Task: estimate the PBEsol on r²SCAN geometries result for rhodium impurity atoms dissolved in vanadium nitride [#187] (chemical potentials bounded by the elemental phases or spontaneous vacancy formation, competing compounds not considered) (remark: the same calculation in r2SCAN missed its lab check).
Answer: equilibrium activation energy of diffusion by V vacancies, from its most stable site (V-rich) 7.17 eV and equilibrium activation energy of diffusion by V vacancies, from its most stable site (N-rich) 4.42 eV